DFT results

At the Boltzmann equation in r2SCAN, with Bi's mass set to 121.8 level, BiCoTh in F-43m, no. 216 (temperature: 300, mass of: Bi, mass: 121.8) shows an average lattice thermal conductivity at room temperature (BTE, r2SCAN) with the atomic mass of one element changed of 9.37 W/(m K), a maximum directional κ_L at room temperature from the r2SCAN phonon Boltzmann transport equation with one element's mass modified of 9.37 W/(m K), a lattice thermal conductivity along the least conductive direction at room temperature (BTE, r2SCAN, one element's atomic mass modified) of 9.37 W/(m K), a ratio of maximum to minimum directional lattice thermal conductivity at room temperature from the Boltzmann transport equation with r2SCAN and an altered atomic mass for one element of 1.00, a r2SCAN BTE isotope-pure κ_ph at room temperature, averaged over directions, with one element assigned a different mass of 9.37 W/(m K) and a mean fractional linewidth ⟨Γ/ω⟩ at room temperature from the phonon BTE (r2SCAN, one element assigned a different mass) of 1.20 %.
According to Boltzmann equation in r2SCAN+rVV10, with Ba's mass set to 173, Ba2Pr3As4Br in R-3m (temperature: 300, mass of: Ba, mass: 173.0) (remark: without scattering by electrons) has an average lattice thermal conductivity at room temperature (BTE, r2SCAN) with the atomic mass of one element changed of 3.51 W/(m K), a maximum directional κ_L at room temperature from the r2SCAN phonon Boltzmann transport equation with one element's mass modified of 4.24 W/(m K), a lattice thermal conductivity along the least conductive direction at room temperature (BTE, r2SCAN, one element's atomic mass modified) of 2.05 W/(m K), a ratio of maximum to minimum directional lattice thermal conductivity at room temperature from the Boltzmann transport equation with r2SCAN and an altered atomic mass for one element of 2.07, a r2SCAN BTE isotope-pure κ_ph at room temperature, averaged over directions, with one element assigned a different mass of 3.53 W/(m K) and an a-axis lattice thermal conductivity κ_lat at room temperature with mass substitution on one element (r2SCAN, phonon BTE) of 4.24 W/(m K).
According to Boltzmann equation in r2SCAN, with Ra's mass set to 40, RaIn4Se7 in Pc (temperature: 300, mass of: Ra, mass: 40.0) has an average lattice thermal conductivity at room temperature (BTE, r2SCAN) with the atomic mass of one element changed of 0.36 W/(m K), a maximum directional κ_L at room temperature from the r2SCAN phonon Boltzmann transport equation with one element's mass modified of 0.40 W/(m K), a lattice thermal conductivity along the least conductive direction at room temperature (BTE, r2SCAN, one element's atomic mass modified) of 0.34 W/(m K), a ratio of maximum to minimum directional lattice thermal conductivity at room temperature from the Boltzmann transport equation with r2SCAN and an altered atomic mass for one element of 1.18, a r2SCAN BTE isotope-pure κ_ph at room temperature, averaged over directions, with one element assigned a different mass of 0.36 W/(m K) and a mean fractional linewidth ⟨Γ/ω⟩ at room temperature from the phonon BTE (r2SCAN, one element assigned a different mass) of 5.20 %.
At the Boltzmann equation in r2SCAN, with Dy's mass set to 88.9 level, DyO2SY in P3m1, no. 156 (temperature: 300, mass of: Dy, mass: 88.9) shows an average lattice thermal conductivity at room temperature (BTE, r2SCAN) with the atomic mass of one element changed of 16.33 W/(m K), a maximum directional κ_L at room temperature from the r2SCAN phonon Boltzmann transport equation with one element's mass modified of 18.00 W/(m K), a lattice thermal conductivity along the least conductive direction at room temperature (BTE, r2SCAN, one element's atomic mass modified) of 12.98 W/(m K), a ratio of maximum to minimum directional lattice thermal conductivity at room temperature from the Boltzmann transport equation with r2SCAN and an altered atomic mass for one element of 1.39, a r2SCAN BTE isotope-pure κ_ph at room temperature, averaged over directions, with one element assigned a different mass of 16.42 W/(m K) and a mean fractional linewidth ⟨Γ/ω⟩ at room temperature from the phonon BTE (r2SCAN, one element assigned a different mass) of 1.10 %.